Calculated properties

Calculations on SiMe3(OMe) adsorbed on amorphous SiO2 with 4.1 Si-CH3 per nm² (coverage 0.69 × 10¹⁴ cm⁻², molecular state) with ωB97M-V//r2SCAN+rVV10 (remark: not checked against measurements; one small patch, and a learned potential made the glass) yield an adsorption energy (negative if bound) of -0.68 eV.